First-principles data

DFT (r2SCAN) run on UNi2B2C [I4/mmm], +0.75% uniaxial strain along [110] finished: mean density of states in a window of roughly ±0.4 eV centred on EF = 0.742 states/eV per atom, spin polarisation in the vicinity of the Fermi level = 3.26 %, largest local spin magnetic moment μ_spin = 1.771 μB